amorphous HfO2 on amorphous In3GaZn2O8, Hf atom (bonded to 5 O at 1.92 to 2.14 Å; 4.0 Å into the amorphous HfO2 from the interface) in a stack by HSE06 ΔSCF (remark: atoms' shifts narrowly missed their lab check; one small model of the interface; the frozen core made Hf's shifts 21% too large in test molecules) => Hf 4f core-level shift with respect to the mean binding energy in the a-HfO2 interior -0.22 eV
monoclinic HfO2(010) sandwiched between TiN(001) electrodes, Hf atom (bonded to 5 O at 2.06 to 2.28 Å, 1 F at 2.10 Å and 1 N at 2.45 Å; bonded to the added F; 2.6 Å into the monoclinic HfO2(010) from the electrode's outer plane) at F on O's site (2.1 Å into the monoclinic HfO2(010) from the electrode's outer plane) in a stack by PBEsol ΔSCF on r2SCAN geometries (remark: atoms' shifts narrowly missed their lab check; one small model of the interface; the stack has a lower, rebuilt form; includes a wider rearrangement of the stack; atoms move off their sites; without the defect, a final state screened by an electron from the metal, up to 1 eV under the poorly screened one; a final state screened by an electron from the metal, up to 1 eV under the poorly screened one; the frozen core made Hf's shifts 21% too large in test molecules) => Hf 4f CLS vs. the same atom with the defect absent 0.43 eV, contribution of initial-state effects to the hafnium 4f XPS shift compared with the same atom without the defect 0.60 eV, final-state term of ΔEB(Hf 4f) relative to the same atom in the defect-free model -0.17 eV
a-HfO2-coated a-SiO2, Hf atom (bonded to 6 O at 1.92 to 2.58 Å; 2.2 Å from the defect's centre; 4.7 Å into the amorphous HfO2 from the interface) at an O vacancy (charge +2; 5.5 Å into the amorphous HfO2 from the interface) in a stack by HSE06 ΔSCF (remark: atoms' shifts narrowly missed their lab check; one small model of the interface; the frozen core made Hf's shifts 21% too large in test molecules) => ΔBE(Hf 4f) vs. the interior mean of defect-free amorphous HfO2 0.24 eV
m-HfO2, F_O–Si_Hf pair, charge -1, on the O site with 4 Hf at 2.14 to 2.25 Å, atom: Hf with 6 O at 2.00 to 2.20 Å and 1 F at 2.17 Å, 2.2 Å from the defect by PBEsol ΔSCF on r2SCAN geometries (remark: such values missed their lab check, which had only other elements; the frozen core may make Hf's shifts 10 to 20% too large; less sure, as charge may have moved towards the hole) => binding-energy shift of the Hf 4f photoemission peak from its position in the defect-free material -0.26 eV
HfZrO4 (Pc), vacancy of O next to a vacancy of O, polar orthorhombic phase, Hf and Zr in alternate (001) planes, charge -2, on the O site with 2 Hf at 2.04 to 2.13 Å and 1 Zr at 2.17 Å and the O site with 2 Hf at 2.13 to 2.25 Å and 2 Zr at 2.13 to 2.26 Å, atom: Hf with 5 O at 2.09 to 2.31 Å, 1.9 Å from the defect by r2SCAN ΔSCF (remark: such values missed their lab check, which had only other elements; the frozen core may make Hf's shifts 10 to 20% too large) => binding-energy shift of the Hf 4f photoemission peak from its position in the defect-free material -1.60 eV, initial-state term of ΔEB(Hf 4f) (defective minus perfect crystal) -0.65 eV, core-hole screening component of the hafnium 4f XPS chemical shift vs. the defect-free crystal -0.95 eV
In-terminated InAs(001)/HfO2 heterostructure, Hf atom (bonded to 7 O at 2.07 to 2.23 Å; 3.7 Å into the amorphous HfO2 from the interface) in a stack by r2SCAN ΔSCF on HSE06 geometries (remark: atoms' shifts narrowly missed their lab check; one small model of the interface; the frozen core made Hf's shifts 21% too large in test molecules) => Hf 4f core-level shift with respect to the mean binding energy in the a-HfO2 interior 0.43 eV
a-HfO2-coated a-In2O3, Hf atom (bonded to 5 O at 1.99 to 2.25 Å and 1 N at 2.25 Å; bonded to the added N; 0.6 Å into the amorphous HfO2 from the interface) at an O vacancy with added NH (charge 0; 1.0 Å into the amorphous In2O3 from the interface) in a stack by r2SCAN ΔSCF on HSE06 geometries (remark: atoms' shifts narrowly missed their lab check; one small model of the interface; the frozen core made Hf's shifts 21% too large in test molecules) => Hf 4f CLS vs. the same atom with the defect absent 0.00 eV
a-HfO2-coated a-InGa3Zn2O8, Hf atom (bonded to 5 O at 1.97 to 2.18 Å; 4.4 Å into the amorphous HfO2 from the interface) in a stack by PBEsol ΔSCF on HSE06 geometries (remark: atoms' shifts narrowly missed their lab check; one small model of the interface; the frozen core made Hf's shifts 21% too large in test molecules) => Hf 4f core-level shift with respect to the mean binding energy in the a-HfO2 interior -0.12 eV, initial-state shift ΔEB of the Hf 4f level relative to its mean in the interior of the amorphous HfO2 -0.16 eV, final-state contribution to the Hf 4f core-level shift relative to the mean line inside the amorphous HfO2 0.04 eV
amorphous HfO2 on amorphous Al2O3, Hf atom (bonded to 5 O at 1.99 to 2.12 Å; 2.4 Å from the defect's centre; 0.4 Å into the amorphous HfO2 from the interface) at an O vacancy (charge 0; 1.9 Å into the amorphous Al2O3 from the interface) in a stack by PBEsol ΔSCF on HSE06 geometries (remark: atoms' shifts narrowly missed their lab check; one small model of the interface; the frozen core made Hf's shifts 21% too large in test molecules) => Hf 4f CLS vs. the same atom with the defect absent -0.34 eV, contribution of initial-state effects to the hafnium 4f XPS shift compared with the same atom without the defect -0.15 eV, final-state term of ΔEB(Hf 4f) relative to the same atom in the defect-free model -0.19 eV
a-HfO2-coated a-InGaZnO4, Hf atom (bonded to 6 O at 2.02 to 2.27 Å and 1 F at 2.19 Å; bonded to the added F; 2.2 Å into the amorphous HfO2 from the interface) at an O vacancy with added 2 F (charge +2; 0.9 Å into the amorphous HfO2 from the interface) in a stack by PBEsol ΔSCF on HSE06 geometries (remark: atoms' shifts narrowly missed their lab check; one small model of the interface; includes a wider rearrangement of the stack; atoms move off their sites; the frozen core made Hf's shifts 21% too large in test molecules) => ΔBE(Hf 4f) vs. the interior mean of defect-free amorphous HfO2 0.19 eV, initial-state term of the Hf 4f XPS chemical shift, measured from the mean peak position within the amorphous HfO2 layer of the model without the defect 0.14 eV, Hf 4f binding energy shift arising from final-state effects, relative to the average line inside the amorphous HfO2 in the absence of the defect 0.05 eV
monoclinic HfO2(010) sandwiched between Mo(110) electrodes with 5.6 additional O atoms/nm², Hf atom (bonded to 6 O at 2.02 to 2.19 Å and 1 Mo at 3.65 Å; 2.0 Å from the defect's centre; 3.1 Å into the monoclinic HfO2(010) from the electrode's outer plane) at an O vacancy (1.9 Å into the monoclinic HfO2(010) from the electrode's outer plane) in a stack by LAK ΔSCF on r2SCAN geometries (remark: atoms' shifts narrowly missed their lab check; one small model of the interface; the frozen core made Hf's shifts 21% too large in test molecules) => Hf 4f CLS vs. the same atom with the defect absent -0.17 eV
HfO2/SiO2 on Si(110), Hf atom (bonded to 5 O at 1.94 to 2.12 Å; 0.5 Å into the amorphous SiO2 from the SiO2/HfO2 interface nearest the channel's lower face) in a stack by PBEsol ΔSCF on HSE06 geometries (remark: atoms' shifts narrowly missed their lab check; one small model of the interface; a final state kept from drawing electrons into an empty level; the frozen core made Hf's shifts 21% too large in test molecules; includes this model's interface dipole) => Hf 4f core-level shift with respect to the mean binding energy in the a-HfO2 interior -0.04 eV, initial-state shift ΔEB of the Hf 4f level relative to its mean in the interior of the amorphous HfO2 -0.40 eV, final-state contribution to the Hf 4f core-level shift relative to the mean line inside the amorphous HfO2 0.36 eV
Hf0.5Zr0.5O2/SiO2 on Si(001), Hf atom (bonded to 5 O at 1.89 to 2.17 Å; 2.8 Å into the amorphous Hf0.5Zr0.5O2 from the SiO2/Hf0.5Zr0.5O2 interface nearest the channel's lower face) in a stack by PBEsol ΔSCF on HSE06 geometries (remark: atoms' shifts narrowly missed their lab check; one small model of the interface; a final state kept from drawing electrons into an empty level; the frozen core made Hf's shifts 21% too large in test molecules) => Hf 4f core-level shift with respect to the mean binding energy in the a-Hf0.5Zr0.5O2 interior 0.02 eV, initial-state shift ΔEB of the Hf 4f level relative to its mean in the interior of the amorphous Hf0.5Zr0.5O2 -0.12 eV, final-state contribution to the Hf 4f core-level shift relative to the mean line inside the amorphous Hf0.5Zr0.5O2 0.14 eV
a-HfO2-coated a-InGaZn4O7, Hf atom (bonded to 6 O at 1.96 to 2.16 Å; 6.0 Å into the amorphous HfO2 from the interface) in a stack by PBEsol ΔSCF on HSE06 geometries (remark: atoms' shifts narrowly missed their lab check; one small model of the interface; the frozen core made Hf's shifts 21% too large in test molecules) => Hf 4f core-level shift with respect to the mean binding energy in the a-HfO2 interior -0.59 eV, initial-state shift ΔEB of the Hf 4f level relative to its mean in the interior of the amorphous HfO2 -0.68 eV, final-state contribution to the Hf 4f core-level shift relative to the mean line inside the amorphous HfO2 0.09 eV